DFT results

Mo2Fe5AlB2 [P4/mbm, #127] by r2SCAN -> cell volume per atom 10.6 Å³/atom
TlNiPuF6 [P-31c, #163] by r2SCAN+U -> occupation n_6s per Tl atom 1.9, occupied Tl 6s band center relative to the valence band maximum -3.94 eV, occupation n_6p per Tl atom 0.3, occupied Tl 6p band center relative to the valence band maximum -5.35 eV, occupation n_3d per Ni atom 8.1, occupied Ni 3d band center relative to the valence band maximum -4.09 eV
VOF [C2, #5] by r2SCAN+U -> occupation n_3d per V atom 3.1, occupied V 3d band center relative to the valence band maximum -2.49 eV, occupation n_2p per O atom 5.0, occupied O 2p band center relative to the valence band maximum -4.27 eV, occupation n_2p per F atom 5.6, occupied F 2p band center relative to the valence band maximum -6.55 eV
SrAu2As4 [Fddd] by r2SCAN+rVV10 -> As–As nearest-neighbor distance 2.44 angstrom, nearest-neighbour bond length d(Au–As) 2.45 angstrom, nearest-neighbour bond length d(Sr–As) 3.31 angstrom
Na2LiNi3O6 [P-1, #2] by r2SCAN+U -> Bader volume averaged over Na sites 7.0 Å3, Bader volume averaged over Li sites 3.3 Å3, Bader volume averaged over Ni sites 7.7 Å3, Bader volume averaged over O sites 12.1 Å3
BaGaSn2 [P21/m] by r2SCAN -> second-order elastic constant C44 30.8 GPa, second-order elastic constant C55 17.1 GPa, second-order elastic constant C66 16.8 GPa, second-order elastic constant C15 1.8 GPa, second-order elastic constant C25 -1.4 GPa, second-order elastic constant C35 2.3 GPa
Rb2NiCo2S4 [Fmmm] by r2SCAN -> Bader volume averaged over Rb sites 26.9 Å3, Bader volume averaged over Ni sites 13.6 Å3, Bader volume averaged over Co sites 13.7 Å3, Bader volume averaged over S sites 26.3 Å3
La3Co2Ga9 [Immm] by r2SCAN -> N_5d(EF) of La in states/(eV·La atom) 0.30, N_4f(EF) of La in states/(eV·La atom) 0.051, N_3d(EF) of Co in states/(eV·Co atom) 0.54, N_4s(EF) of Ga in states/(eV·Ga atom) 0.019, N_4p(EF) of Ga in states/(eV·Ga atom) 0.13
ZrGe2 [Cmcm, #63] by r2SCAN -> Bader volume averaged over Zr sites 14.5 Å3, Bader volume averaged over Ge sites 20.1 Å3
Fe3Ni2Ir4 [C2/m, #12] by r2SCAN -> occupation n_3d per Fe atom 6.6, occupied Fe 3d band centre relative to EF -3.36 eV, occupation n_3d per Ni atom 8.8, occupied Ni 3d band centre relative to EF -2.15 eV, occupation n_5d per Ir atom 8.0, occupied Ir 5d band centre relative to EF -3.71 eV
NaYTeS [R3m, #160] by r2SCAN+SOC -> valence-band spin-splitting energy 0.00 meV, conduction band spin-splitting energy 0.00 meV, linear spin-splitting coefficient of the conduction band 0.08 eV Å
Zr3CoRu2 [P4/mmm, #123] by r2SCAN -> cell volume per atom 17.1 Å³/atom
Ba3Al2Si4 [C2/m, #12] by r2SCAN -> occupation n_5p per Ba atom 6.0, occupied Ba 5p band centre relative to EF -13.78 eV, occupation n_3p per Al atom 2.6, occupied Al 3p band centre relative to EF -3.21 eV, occupation n_3p per Si atom 3.4, occupied Si 3p band centre relative to EF -3.09 eV
CoSbO2Br [P21/m] by r2SCAN+U+rVV10 shifted to the HSE06 gap -> direct absorption edge (α = 1 μm⁻¹) 3.68 eV, calculated onset energy in excess of the band gap Eg 0.35 eV, direct absorption edge (α = 10 μm⁻¹) 4.40 eV, direct optical absorption coefficient α at λ = 589 nm 0.00 per μm, η_max of an ideal 0.5 μm thick solar cell (direct transitions only) 0.7 %
PrCr2Al20 [Fd-3m] by r2SCAN (remark: metallic, and in good metals electrons carry most of the heat) -> K/G 1.57, speed of longitudinal sound waves 6.95 km s⁻¹, transverse speed of sound 4.08 km s⁻¹, Debye sound velocity vD 4.52 km s⁻¹, Debye temp. 531 K, κL,min 1.3 W/(m K)
FeRu5 [Amm2, #38] by r2SCAN -> maximum sphere-projected spin moment 2.80 μ_B
C6H6Cl5NZr [P21/c, #14] by r2SCAN+rVV10 -> energy above the hull (EAH) 182 meV atom⁻¹, E_coh per atom 4.74 eV atom⁻¹, D_calc 2.10 g/cm³
(H3O)ClO4 [P21/c, #14] by r2SCAN+rVV10 -> energy above the hull (EAH) 63 meV atom⁻¹, E_coh per atom 3.03 eV atom⁻¹, D_calc 2.24 g/cm³
La2RhPt7Ge [Amm2] by r2SCAN -> occupation n_5d per La atom 2.0, occupied La 5d band centre relative to EF -3.18 eV, occupation n_4f per La atom 0.2, occupied La 4f band centre relative to EF -2.14 eV, occupation n_4d per Rh atom 8.4, occupied Rh 4d band centre relative to EF -1.89 eV
Y2Ni15Cu2 [R-3m, #166] by r2SCAN -> local magnetic moment on Y -0.08 μ_B
CuGa2Al6 [Immm, #71] by r2SCAN -> Bader partial charge averaged over Cu sites -3.04 e, Bader partial charge averaged over Ga sites -2.36 e, Bader partial charge averaged over Al sites 1.29 e
Ba3Y3ScSe8 [R-3m] by r2SCAN+rVV10 -> occupation n_5p per Ba atom 6.0, occupied Ba 5p band centre relative to EF -14.47 eV, occupation n_4d per Y atom 1.9, occupation n_3d per Sc atom 1.6, occupation n_4p per Se atom 5.0, occupied Se 4p band centre relative to EF -4.10 eV
NaAg3Cl4 [I-42m, #121] by r2SCAN+rVV10 -> occupation n_4d per Ag atom 9.9, occupied Ag 4d band center relative to the valence band maximum -2.21 eV, occupation n_3p per Cl atom 5.6, occupied Cl 3p band center relative to the valence band maximum -3.12 eV
KYCu2Sb2 [P-3m1, #164] by r2SCAN+rVV10 -> unscreened intraband plasma energy 2.21 eV, lowest principal unscreened plasma frequency 0.24 eV, energy of the lowest plasmon mode 0.74 eV, width of the transparency window above the plasmon 0.32 eV, solar absorptance αs (opaque) 61 %, daylight transmission at 10 nm thickness 36 %